Simulation summary

* Co solute at the Σ9 (111)/($\bar{1}$$\bar{1}$5)[1$\bar{1}$0] asymmetric tilt GB in fcc Cu, replacing copper 3.4 Å from the grain-boundary plane, one solute atom for every 1.00 nm²: DFT-r2SCAN (remark: this method missed its lab check) segregation energy from a substitutional site in bulk Cu (negative if bound) -0.01 eV